Si<sub>7</sub>C in Amm2, +1.12% shear, axes [100] and [001] by Tersoff (force field) → energy relative to the unstrained cell 0.507 meV/atom, shear stress 0.854 GPa
Sc2InAlN4 in R3m, +0.75% biaxial strain in the (0001) plane by PET-OMAD-S (machine-learned potential) → energy relative to the unstrained cell 1.660 meV/atom, mean in-plane stress, positive in tension 3.297 GPa
AlB<sub>2</sub>P<sub>2</sub>As in Imm2, +1% biaxial strain in (100), no Poisson relaxation by MACE-MPA-0 (machine-learned potential) → energy relative to the unstrained cell 2.170 meV/atom, mean in-plane stress, positive in tension 2.291 GPa
HfCoZn in Cmcm, +0.75% strain applied along the [100] axis by SevenNet-l3i5 (machine-learned potential) → energy relative to the unstrained cell 0.325 meV/atom, uniaxial stress, positive in tension 0.919 GPa
YSc<sub>3</sub>O<sub>8</sub> in Cm, +1.6% biaxial strain in (010), no Poisson relaxation by GGA-PBEsol → energy relative to the unstrained cell 6.953 meV/atom, mean in-plane stress, positive in tension 6.148 GPa
Ga<sub>3</sub>AlN<sub>3</sub>P in R3m, +2% biaxial strain in (0001), no Poisson relaxation by r²SCAN → energy relative to the unstrained cell 12.47 meV/atom, mean in-plane stress, positive in tension 7.352 GPa
Pt<sub>2</sub>Cu<sub>5</sub>Ni in I4/mmm, ε<sub>biax</sub> = +2% in the (100) plane by HSEsol → energy relative to the unstrained cell 9.196 meV/atom, mean in-plane stress, positive in tension 6.058 GPa
Na<sub>2</sub>InGaH<sub>4</sub> in Amm2, +0.8% strain applied along the [001] axis by optB88-vdW → energy relative to the unstrained cell 0.056 meV/atom, uniaxial stress, positive in tension 0.291 GPa